Calculated properties

| formula | system | theory | remark | result |
|---|---|---|---|---|
| Hf0.5Zr0.5O2:Cd (Pca2₁, 6.25% cation-site substitution, 3.12% of O sites vacant for charge balance) | cell relaxed to zero stress, single Hf15Zr15Cd2O62 SQS, all units switched together through Pbcm, oxygen penetrating the cation planes | HSE06 on r2SCAN+rVV10 geometries | - | calculated VBM–CBM gap (at the transition state) 4.40 eV |
| P21/c monoclinic phase of ZrO2 with La dopants on 6.25% of cation sites and V co-dopants on 6.25% | σ = 0, single SQS configuration, Zr28La2V2O64 | r2SCAN meta-GGA | not checked against measurements | calculated VBM–CBM gap (counting any defect levels) 2.41 eV |
| (La, W)-codoped t-HfO2 (P42/nmc) with dopants on 12.5% and 6.25% of cation sites, respectively | σ = 0, single SQS configuration, Hf26La4W2O64 | HSE06 on r2SCAN+rVV10 geometries | not checked against measurements; the tetragonal cell is distorted, and is tetragonal only on average | calculated VBM–CBM gap (counting any defect levels) 4.44 eV |
| non-polar Pbcn phase of Hf0.5Zr0.5O2 with 3.12% of the cations replaced by Ga and 3.12% by Ta | σ = 0, single SQS configuration, Hf15Zr15GaTaO64 | HSE06 on r2SCAN+rVV10 geometries | not checked against measurements | calculated VBM–CBM gap (counting any defect levels) 5.84 eV |
| Ge-doped rutile TiO2 (1 Ge replacing Ti in 8 formula units) | space group C2/m, zero stress | DFT (PBEsol) | not checked against measurements | calculated VBM–CBM gap 1.87 eV |
| Hf0.5Zr0.5O2:Al (Pca2₁, 6.25% cation-site substitution, 1.56% of O sites vacant for charge balance) | (111)-oriented film at +1% biaxial strain, single Hf15Zr15Al2O63 special quasirandom structure | HSE06 on r2SCAN+rVV10 geometries | not checked against measurements | calculated VBM–CBM gap (counting any defect levels) 5.10 eV |
| ZnO (wurtzite) | (0001) film, biaxial in-plane strain of 0% | DFT-LDA | the same calculation in HSE06 missed its lab check | calculated VBM–CBM gap 0.81 eV |
| ZrO2 (Pca2₁) doped with C at 6.25% of the cation sublattice | σ = 0, single SQS configuration, Zr30C2O64 | HSE06 on r2SCAN+rVV10 geometries | not checked against measurements | calculated VBM–CBM gap (counting any defect levels) 5.27 eV |
| Si-doped rutile TiO2 (1 Si replacing Ti in 8 formula units) | P1 phase, epitaxially strained in the (101) plane to match SnO2 | r2SCAN+rVV10 | not checked against measurements | calculated VBM–CBM gap 2.53 eV |
| P42/nmc-phase HfO2 whose cation sites are 6.25% Sc and whose O sites are 1.56% vacant, the vacancies compensating the dopant | on a (111) polar-phase template at -2% epitaxial strain, in its own energetically favored orientation, one Hf30Sc2O63 quasirandom configuration | HSE06 on r2SCAN+rVV10 geometries | not checked against measurements; the tetragonal cell is distorted, and is tetragonal only on average | calculated VBM–CBM gap (counting any defect levels) 5.85 eV |
| wurtzite AlN with Zr on 12.5% of the cation sites and compensating vacancies on 4.17% of the cation sites | stress-free, one quasi-random Al40Zr6N48 cell | HSE06 on r2SCAN+rVV10 geometries | this method missed its lab check | calculated VBM–CBM gap (counting any defect levels) 3.63 eV |
| monolayer InSe on a polar monolayer of α-In2Se3-type Ga2Te3 | 1×1 on 1×1 cells, the polar layer strained to fit, the polar layer's dipole towards InSe, which lies on its fourfold side | HSE06 on r2SCAN+rVV10 geometries | not checked against measurements | calculated VBM–CBM gap 0.38 eV |
| α-PbO2-type TiO2 with 2 In for Ti and 1 W for Ti in 8 formula units | lowest arrangement found, stress-free, space group P1 | HSE06 on r2SCAN+rVV10 geometries | not checked against measurements; the α-PbO2-type cell's phonons weren't tested | calculated VBM–CBM gap 4.26 eV |
| HfO2 (Pca2₁) doped with Si at 6.25% of the cation sublattice | σ = 0, single SQS configuration, Hf30Si2O64 | DFT (PBEsol) | not checked against measurements | calculated VBM–CBM gap (counting any defect levels) 4.33 eV |
| wurtzite Al0.83Sc0.17N with Ga on 50% of the cation sites | stress-free, one quasi-random Ga24Al16Sc8N48 cell, lowest unconstrained path found for polarization reversal in 48 formula units | HSE06 on r2SCAN+rVV10 geometries | - | calculated VBM–CBM gap (at the transition state) 3.78 eV |
| Te-doped rutile TiO2 (2 Te replacing Ti in 8 formula units) | SQS, no configurational averaging, zero stress, space group: Cm | DD-PBE0 on r2SCAN+rVV10 geometries | not checked against measurements | calculated VBM–CBM gap 2.32 eV |
| 3.12 cat.% Al + 3.12 cat.% Sc co-doped tetragonal ZrO2 (P42/nmc) with compensating O vacancies on 1.56% of O sites | σ = 0, single SQS configuration, Zr30AlScO63 | HSE06 on r2SCAN+rVV10 geometries | not checked against measurements | calculated VBM–CBM gap (counting any defect levels) 5.61 eV |
| Zr-substituted perovskite BaTiO3 (7 Zr on Ti sites per 8 formula units) | P1, one SQS, σij = 0 | r2SCAN+rVV10 | not checked against measurements; its symmetry isn't settled | calculated VBM–CBM gap 3.22 eV |
| layered hexagonal phase of AlN with a gadolinium cation fraction of 25%, constrained to stay flat | σ = 0, single SQS configuration, Al36Gd12N48 | HSE06 on r2SCAN+rVV10 geometries | this method missed its lab check; 4f levels left out | calculated VBM–CBM gap (counting any defect levels) 2.39 eV |
| HfO2 doped with 12.5% V (cation-site basis) in the polar orthorhombic Pca2_1 phase, with 3.12% cation vacancies (cation-site basis) as charge compensation | cell relaxed to zero stress, single Hf27V4O64 SQS, all units switched together through Pbcm, oxygen penetrating the cation planes | HSE06 on r2SCAN+rVV10 geometries | - | calculated VBM–CBM gap (at the transition state) 2.86 eV |
| wurtzite AlN with Sc on 8.33% of the cation sites | (0001) film at 0% biaxial strain, one quasi-random Al44Sc4N48 cell, lowest unconstrained path found for polarization reversal in 48 formula units | HSE06 on r2SCAN+rVV10 geometries | - | calculated VBM–CBM gap (at the transition state) 4.93 eV |
| layered hexagonal (held flat) GaN with Ca on 8.33% of the cation sites and Ti on 8.33% of the cation sites | stress-free, one quasi-random Ga40Ca4Ti4N48 cell | HSE06 on r2SCAN+rVV10 geometries | this method missed its lab check | calculated VBM–CBM gap (counting any defect levels) 2.62 eV |
| 180° wall between polar domains on the (10-10) plane of wurtzite GaN | zigzag IDB*, +5% biaxial strain in the c-plane | r2SCAN+rVV10 | not checked against measurements; small changes of the gap are unreliable | calculated VBM–CBM gap (of a single domain, on the supercell's k-mesh) 1.70 eV; calculated VBM–CBM gap (with the walls, on the supercell's k-mesh) 1.66 eV; valence band edge relative to the single-domain value 0.03 eV; CBM shift with respect to the single domain -0.01 eV |
| ZrO2:Sc (Pca2₁, 6.25% cation-site substitution, 1.56% of O sites vacant for charge balance) | cell relaxed to zero stress, single Zr30Sc2O63 SQS, all units switched together through Pbcm, oxygen penetrating the cation planes | HSE06 on r2SCAN+rVV10 geometries | - | calculated VBM–CBM gap (at the transition state) 4.75 eV |